DFT results

Li3Si (#65) by PBE → density 1.29 g/cm³, energy above competing phases 47 meV/atom, cohesive energy 2.56 eV/atom, states at Fermi level 0.26 per eV per atom
Sr2Ni(SeO3)3 (#2) by r2SCAN+U → volume 15.0 Å³/atom
UCuAs2 (P4/nmm) by r2SCAN → density 9.76 g/cm³, energy above competing phases -43 meV/atom, cohesive energy 4.48 eV/atom, states at Fermi level 0.42 per eV per atom; vs expt.: density = 10.04 g/cm³ (tetragonal)
TlBCl4 (#141) by r2SCAN → volume 29.4 Å³/atom